{"formula": "In₂GaAs₃ (11-20) surface", "sg": "No. 156", "case": "8.4 Å film", "xc": "DFT (r2SCAN)", "ionization potential [eV]": 5.2}
{"formula": "InGa2Al3N6", "sg": "Pm", "xc": "LAK", "calculated widest gap near the Fermi level [eV]": 2.686, "calculated gap between filled and empty levels [eV]": 2.686}
{"formula": "scandia (Sc₂O₃)", "sg": "No. 12", "case": "(100) surface, 22.5 Å film", "xc": "rev-vdW-DF2", "electron affinity [eV]": 3.0}
{"formula": "BaSrHf2O6", "sg": "Cmmm", "case": "N substituting for O (site 2 of 3), 16.7% N", "xc": "DFT-PBE", "net spin moment of the cell [μB]": 1, "largest spin moment on one atom [μB]": 0.586}
{"formula": "CoCuSn₂", "sg": "No. 164", "xc": "DFT-PBEsol", "volume [Å³ per atom]": 17}
{"formula": "Al₄P₂AsSb (010) surface", "sg": "No. 8", "case": "4.1 Å film", "xc": "PBE+D4", "ionization potential [eV]": 5.8}
{"formula": "ordered Zr₀.₇₅Ti₀.₂₅N", "sg": "No. 123", "case": "under +0.75% of biaxial strain in the (001) plane", "xc": "DFT-PBEsol", "density of states within about 0.4 eV of the Fermi level [states/eV per atom]": 0.391}
{"formula": "AlVSe₄", "sg": "No. 10", "case": "sheet, 1 layer", "xc": "PBE+D3(BJ)", "spin polarisation near the Fermi level [%]": 38.15, "largest spin moment on one atom [μB]": 0.183}
{"formula": "ThRu₂Ge₂ (100) surface", "sg": "No. 139", "case": "6.4 Å film", "xc": "CHGNet 0.3.0 (machine-learned potential)", "surface energy [J/m²]": 1.0}
{"formula": "ordered In₀.₅Ga₀.₅Te", "sg": "No. 6", "case": "sheet, 2 layers", "xc": "r2SCAN+rVV10", "remark": "doubtful", "ionization potential [eV]": 5.2}
{"formula": "ordered Sn₀.₂₅Si₀.₇₅O₂", "sg": "No. 65", "case": "Ag_Si center (site 2 of 2), 1 in 6", "xc": "MS2", "remark": "doubtful: the moment doesn't fit the electron count, so bands are partly filled on this k-mesh", "calculated widest gap near the Fermi level [eV]": 2.276, "calculated gap between filled and empty levels [eV]": 0.000}
{"formula": "L12 Ag₃In (111) surface", "case": "4.8 Å film", "xc": "DFT-PBEsol", "remark": "doubtful", "density of states within about 0.2 eV of the Fermi level [states/eV per atom]": 0.185}
{"formula": "Sn₃SSe₅", "sg": "No. 157", "xc": "r2SCAN+D3(BJ)", "formation energy [eV per atom]": -0.5}
{"formula": "BiSb₃Te₆", "sg": "No. 8", "case": "Sc_Sb center (site 2 of 3), 1 in 9", "xc": "PET-OMat-S+D3(BJ) (machine-learned potential)", "substitution energy [eV]": -2.6}
{"formula": "Ti₂CN", "sg": "No. 123", "xc": "DFT-PBE", "lattice constant a [Å]": 3.031, "lattice constant c [Å]": 4.286}
{"formula": "rock-salt indium monotelluride", "xc": "DFT (LDA)", "density of states within about 0.2 eV of the Fermi level [states/eV per atom]": 0.496}
{"formula": "Y₄InAlN₆", "sg": "No. 156", "case": "V_Y⁰ center (site 1 of 4), 36-atom cell", "xc": "DFT-PBEsol", "remark": "doubtful: the moment doesn't fit the electron count, so bands are partly filled on this k-mesh", "net spin moment of the cell [μB]": 1.946, "largest spin moment on one atom [μB]": 0.180}
{"formula": "Li₂NbBiO₆", "sg": "No. 146", "case": "V_Li⁰ center (site 2 of 2), 40-atom cell", "xc": "TPSS", "net spin moment of the cell [μB]": 1, "largest spin moment on one atom [μB]": 0.161}
{"formula": "Zr₄Al₃", "sg": "No. 65", "case": "Al_Zr⁰ center (8-fold site), 28-atom cell", "xc": "DFT-PBE", "mean outward shift of the defect site's first shell of neighbours [Å]": 0.015, "largest shift of a host atom [Å]": 0.093}
{"formula": "Al2InGaO6", "sg": "R3", "case": "neutral In-on-Al antisite (site 1 of 2), 40-atom cell, from the pure elements", "xc": "LAK", "remark": "doubtful: it includes the strain energy of another functional's geometry", "formation energy [eV]": 4.9}
{"formula": "Mn₂GaSi (100) surface", "sg": "No. 31", "case": "3.8 Å film", "xc": "DFT-PBE", "remark": "doubtful", "density of states within about 0.2 eV of the Fermi level [states/eV per atom]": 0.832, "spin polarisation near the Fermi level [%]": -28.72}
{"formula": "Mg₄SSe₂Te", "sg": "No. 8", "case": "Liᵢ⁰ center, 32-atom cell, from the pure elements", "xc": "DFT (r2SCAN)", "remark": "doubtful", "formation energy [eV]": 0.7}
{"formula": "face-centered cubic ruthenium metal (110) surface", "case": "6.7 Å film", "xc": "SevenNet-0 (machine-learned potential)", "surface energy [J/m²]": 3.4}
{"formula": "CdI2-type tin(IV) selenide", "case": "sheet, 4 layers", "xc": "DFT (LDA)", "mean electron effective mass [electron masses]": 0.34}